ordered InAs0.2Sb0.8 (R-3m), (11-20) surface plane, 6.3 Å film | PBEsol | work function Φ 4.1 eV
Pt2CuIn (I4/mmm), (100) surface plane, 6.0 Å film | HSE12s (remark: doubtful: the k-mesh, or the interpolation on it, may be too coarse) | work function Φ 4.7 eV
CaMgZn2Al (I-4m2), (100) surface plane, 12.6 Å film | LDA | work function Φ 3.8 eV
LaYNiCu (Amm2), (010) surface plane, 11.3 Å film | r2SCAN | work function Φ 3.1 eV
Ca4Pt3Ag (R-3m), (10-10) surface plane, 7.1 Å film | HSE06 | work function Φ 3.0 eV
Co3Ag2Cu2 (I4mm), (100) surface plane, 5.3 Å film | HISS | work function Φ 4.3 eV
ScOsGe (P-62m), (10-10) surface, 12.0 Å film | r²SCAN+SOC (remark: doubtful: the k-mesh, or the interpolation on it, may be too coarse) | work function Φ 4.1 eV
Sc2SbSe (Pnma), (100) surface plane, 16.9 Å film | HISS | work function Φ 4.3 eV
TiMnCoGe (F-43m), (110) surface plane, 8.1 Å film | rev-vdW-DF2 | work function Φ 4.6 eV
In4GeS3 (I4/mmm), (100) surface, 11.2 Å film | r2SCAN | work function Φ 4.2 eV
Sc4PdIn3, (110) surface slab, about 9 Å thick (on the ordered crystal's own axes) | r2SCAN | work function Φ 3.8 eV
PtGaSi, (101) surface slab, about 10 Å thick (on the ordered crystal's own axes), with Sn for the outermost Ga | MS-PBEl | work function Φ 4.4 eV
In2GaTe2Se (I4mm), (100) surface plane, 6.3 Å film | HISS | work function Φ 4.7 eV
La5SiTe4 (I4/m), (110) surface plane, 14.2 Å film | r2SCAN | work function Φ 2.8 eV
SbSe2 (P-3m1), isolated sheet, 1 layer | r²SCAN+D3(BJ) | work function Φ 5.4 eV
CoPtSi (F-43m), (110) surface plane, 3.9 Å film | PBEsol | work function Φ 5.1 eV
HfSn4SSe9, substitutional P on the Se site (site 2 of 9) in a sheet, 1 in 18 | PBEsol (remark: doubtful) | work function Φ 5.9 eV
BaPdGe3 (I4mm), (100) surface plane, 9.1 Å film | TM | work function Φ 3.7 eV
CaPt2Ga2 (I4/mmm), (100) surface plane, 6.1 Å film | HSE06 | work function Φ 3.8 eV
PtNi2Al3 (P-3m1), (10-10) surface plane, 3.6 Å film | HSE06 (remark: doubtful) | work function Φ 4.2 eV
TaMnFeSn (F-43m), (110) surface plane, 8.6 Å film | HSE06 | work function Φ 4.5 eV
SbSeO, substitutional Te on the Sb site in a sheet, 1 in 10 | r2SCAN | work function Φ 4.9 eV
Ta5Nb2, (101) surface slab, about 10 Å thick ({710} on the underlying cubic axes) | r2SCAN | work function Φ 3.7 eV
Ba2Pt6SiAs (R-3m), (11-20) surface plane, 13.4 Å film | PBEsol | work function Φ 4.3 eV